First-principles data

r2SCAN+rVV10 run on Th6Si2PTe3 (C2/m, monoclinic) finished: 3p-projected electron count per P site in the occupied bands = 3.5, DOS-weighted average of E − EF over occupied P 3p states = -3.55 eV, 5s-projected electron count per Te site in the occupied bands = 1.6, DOS-weighted average of E − EF over occupied Te 5s states = -12.31 eV, 5p-projected electron count per Te site in the occupied bands = 4.3, DOS-weighted average of E − EF over occupied Te 5p states = -4.07 eV
r2SCAN+U+rVV10 run on RbK2MnBr6 (P21/c) finished: 4p-projected electron count per Rb site in the occupied bands = 6.0, barycentre of the filled part of the Rb 4p band referenced to the valence band edge Ev = -9.59 eV, 3p-projected electron count per K site in the occupied bands = 6.0, barycentre of the filled part of the K 3p band referenced to the valence band edge Ev = -12.16 eV, 3d-projected electron count per Mn site in the occupied bands = 5.1, barycentre of the filled part of the Mn 3d band referenced to the valence band edge Ev = -3.83 eV
DFT-r2SCAN run on SrCa3Zn8 (P3m1) finished: 3d-projected electron count per Zn site in the occupied bands = 10, DOS-weighted average of E − EF over occupied Zn 3d states = -7.31 eV
r2SCAN+rVV10 run on gold tin antimonide AuSnSb2 (Cmmm, orthorhombic) finished: 5d-projected electron count per Au site in the occupied bands = 9.6, DOS-weighted average of E − EF over occupied Au 5d states = -5.03 eV, 5s-projected electron count per Sn site in the occupied bands = 1.7, DOS-weighted average of E − EF over occupied Sn 5s states = -6.73 eV, 5p-projected electron count per Sn site in the occupied bands = 2.4, DOS-weighted average of E − EF over occupied Sn 5p states = -3.11 eV